Computed values

* bare (110) face of tungsten, inhibitor layer of acetone (bound by acetone → C3H5O* + ½ H2), 1.48 nm² supercell: rev-vdW-DF2//r2SCAN+rVV10 (remark: r2SCAN+rVV10 missed its lab check on layers' densities and losses) reaction energy per newly adsorbed molecule as the surface density rises from 4.7 to 5.4 molecules/nm² 0.26 eV
* bare (111) face of copper, inhibitor layer of octylphosphonic acid (bound by OctPO3H2 → PC8H18O3* + ½ H2), 1.48 nm² supercell: r2SCAN+rVV10 (remark: this method missed its lab check on layers' densities and losses) reaction energy per newly adsorbed molecule as the surface density rises from 4 to 4.7 molecules/nm² -1.75 eV, reaction energy per newly adsorbed molecule as the surface density rises from 4.7 to 5.4 molecules/nm² -1.61 eV, reaction energy per newly adsorbed molecule as the surface density rises from 5.4 to 6.1 molecules/nm² 0.81 eV
* amorphous Si3N4 with 4.3 NH2 and 4.3 NH per nm², inhibitor layer of butylamine (bound by BuNH2 → C4H11N*), 1.16 nm² cell: ωB97M-V//r2SCAN+rVV10 (remark: r2SCAN+rVV10 missed its lab check on layers' densities and losses; one patch of a glass that a learned potential made; sensitive to the site; the slab has a lower form) reaction energy per newly adsorbed molecule as the surface density rises from 0 to 0.9 molecules/nm² -0.93 eV
* bare (101)-oriented anatase TiO2 substrate, ordered monolayer of the thiol C2H6S (R-SH → RS* + H*, R = ethyl, H* on a surface anion): BEEF-vdW on rev-vdW-DF2 geometries (remark: not checked against measurements; a small difference, which magnifies errors; at one density or more, protons moved, so the layer isn't quite the equation's product) grafting energy per additional molecule between grafting densities of 2.58 and 3.45 nm⁻² (negative = favourable) -0.5 eV, grafting energy per additional molecule between grafting densities of 3.45 and 5.17 nm⁻² (negative = favourable) -0.2 eV
* bare (100) surface of TiN, ordered monolayer of the phosphonic acid C11H25O3P (R-PO(OH)2 → RPO3H* + ½ H2, R = undecyl): optB88-vdW on rev-vdW-DF2 geometries (remark: not checked against measurements; a small difference, which magnifies errors) grafting energy per additional molecule between grafting densities of 3.20 and 3.74 nm⁻² (negative = favourable) -4.9 eV, grafting energy per additional molecule between grafting densities of 3.74 and 4.48 nm⁻² (negative = favourable) -4.8 eV
* native copper oxide modeled as Cu2O(100) with 5.6 bridging OH nm⁻², inhibitor layer of butanal (bound by butanal → C4H8O*), 1.43 nm² supercell: r2SCAN+rVV10 (remark: this method missed its lab check on layers' densities and losses; sensitive to the site; this layer may not form) reaction energy per newly adsorbed molecule as the surface density rises from 4.2 to 4.9 molecules/nm² -0.51 eV, reaction energy per newly adsorbed molecule as the surface density rises from 4.9 to 5.6 molecules/nm² 0.12 eV
* amorphous HfO2 with 6.7 OH/nm², inhibitor layer of (dimethylamino)trimethylsilane (bound by SiMe3(NMe2) + H* → SiC3H9* + C2H7N), 1.19 nm² supercell: HSE06-D3(BJ)//r2SCAN+rVV10 (remark: r2SCAN+rVV10 missed its lab check on layers' densities and losses; one patch of a glass that a learned potential made; sensitive to the site) reaction energy per newly adsorbed molecule as the surface density rises from 0 to 0.8 molecules/nm² -1.08 eV, reaction energy per newly adsorbed molecule as the surface density rises from 0.8 to 1.7 molecules/nm² -1.20 eV, reaction energy per newly adsorbed molecule as the surface density rises from 1.7 to 2.5 molecules/nm² -0.88 eV, reaction energy per newly adsorbed molecule as the surface density rises from 2.5 to 3.3 molecules/nm² -0.58 eV
* hydroxylated m-ZrO2(-111) with 4.5 bridging OH/nm², inhibitor layer of pyridine (bound by pyridine → pyridine*), 1.33 nm² supercell: optB88-vdW//r2SCAN+rVV10 (remark: r2SCAN+rVV10 missed its lab check on layers' densities and losses; this layer may not form) reaction energy per newly adsorbed molecule as the surface density rises from 0 to 0.8 molecules/nm² -1.19 eV, reaction energy per newly adsorbed molecule as the surface density rises from 0.8 to 1.5 molecules/nm² -1.28 eV, reaction energy per newly adsorbed molecule as the surface density rises from 1.5 to 2.3 molecules/nm² -1.25 eV, reaction energy per newly adsorbed molecule as the surface density rises from 2.3 to 3 molecules/nm² -1.32 eV, reaction energy per newly adsorbed molecule as the surface density rises from 3 to 3.8 molecules/nm² -1.13 eV, reaction energy per newly adsorbed molecule as the surface density rises from 3.8 to 4.5 molecules/nm² -0.72 eV